D019 Mg0.25Cd0.75 (P63/mmc) was studied in r²SCAN, where its a equals 6.263 angstrom and its cell parameter along the c axis equals 4.950 angstrom. When it is measured, a = 6.26, c = 5.07 Å (Ni3Sn type).
the transition state of the gas-phase reaction Al(CH3CH(CH3)O)(CH3)2 + SiH3NHSiH3 → Al(N(SiH3)2)(CH3)2 + CH3CH(CH3)OH (singlet path; second reactant: a molecular model of an imide bridge; surface modeled: silicon nitride) was studied in ωB97X-D3(BJ), where its absolute frequency of the imaginary mode equals 1226 cm⁻¹ and its Σq_Hirshfeld (atoms of reactant 1) equals 0.01 e.